Simulation summary

When the N$_\text{i}$–N$_\text{i}$ pair in wurtzite aluminum nitride (charge -1, spin 1/2, about C1 symmetry, nucleus: N with 4 Al at 1.82 to 1.95 Å, 2.39 Å from the atom with the most spin) is calculated with DD-PBE0 on HSE06 geometries, the a$_{iso}$(¹⁴N) is 7.49 MHz, the ¹⁴N anisotropic hyperfine constant b (A∥ = a + 2b) is 2.97 MHz, the quadrupolar coupling constant C$_Q$ for nitrogen-14 is -1.10 MHz and the ∫(ρ↑ − ρ↓) dV over the atom's Voronoi cell is 0.054 electrons. When the Ca$_\text{Ga}$–B$_\text{Ga}$ pair in wurtzite gallium nitride (charge 0, spin 1/2, about Cs symmetry, nucleus: N with 3 Ga at 1.96 Å, with the most spin) is calculated with HSE06 hybrid DFT, the a$_{iso}$(¹⁴N) is 31.8 MHz, the ¹⁴N anisotropic hyperfine constant b (A∥ = a + 2b) is 38.0 MHz, the quadrupolar coupling constant C$_Q$ for nitrogen-14 is 4.42 MHz, the EFG asymmetry (V$_{xx}$ − V$_{yy}$)/V$_{zz}$ is 0.05, the ∫(ρ↑ − ρ↓) dV over the atom's Voronoi cell is 0.840 electrons and the spin-up minus spin-down s occupation in the atom's PAW sphere is 0.022 electrons. When the O$_\text{N}$–Al$_\text{B}$ pair in h-boron nitride in P6$_3$/mmc (at the measured lattice, charge 0, spin 1/2, about Cs symmetry, nucleus: N with 3 B at 1.44 to 1.47 Å, 1.47 Å from the atom with the most spin, mean of 2 alike) is calculated with HSE06 hybrid DFT, the a$_{iso}$(¹⁴N) is 10.7 MHz, the ¹⁴N anisotropic hyperfine constant b (A∥ = a + 2b) is 2.74 MHz, the quadrupolar coupling constant C$_Q$ for nitrogen-14 is -0.54 MHz, the EFG asymmetry (V$_{xx}$ − V$_{yy}$)/V$_{zz}$ is 0.80, the ∫(ρ↑ − ρ↓) dV over the atom's Voronoi cell is 0.055 electrons and the spin-up minus spin-down s occupation in the atom's PAW sphere is 0.004 electrons.